Calculated properties

- amorphous InGaZnO4, O atom (bonded to 1 Ga and 3 Zn; 3.40 Å from the defect) at an O vacancy (charge 0; the missing O was bonded to 3 In and 1 Zn; nearest metals In at 1.5 Å, In at 2.0 Å, In at 2.4 Å, Zn at 2.5 Å and Zn at 3.1 Å): r2SCAN (remark: such values missed their lab check; a learned potential made the glass) NQCC C_Q for ¹⁷O -2.07 MHz, asymmetry η$_Q$ of the quadrupole coupling tensor 0.85